- amorphous-phase InGaZnO4, In atom (neighbours O at 2.09, 2.11, 2.17, 2.19 and 2.24 Å; nearest metal Ga at 2.93 Å; 2.75 Å from the defect) at interstitial H (charge 0; as H on metal; nearest metals Zn at 1.7 Å, Ga at 2.4 Å, In at 2.7 Å, Zn at 2.8 Å and Ga at 2.9 Å): HSE06 on r2SCAN geometries (remark: a learned potential made the glass; the structure isn't a minimum in HSE06; this method's Ga and In couplings were 30 to 70% too small in two measured radicals; the isotropic part lacks core polarization; this form is never the stable one in HSE06) isotropic hyperfine constant A_iso of ¹¹⁵In -53.6 MHz, principal hyperfine parameter A_ii of ¹¹⁵In (smallest in magnitude) -51.9 MHz, intermediate-magnitude principal value of the ¹¹⁵In hyperfine tensor -52.7 MHz, ¹¹⁵In A-tensor principal value (largest by absolute value) -56.3 MHz